r2SCAN meta-GGA gives Ce5Sm3N8 in R-3m a net magnetisation (Sm-4f moments not included) of 0.00 μB per formula unit.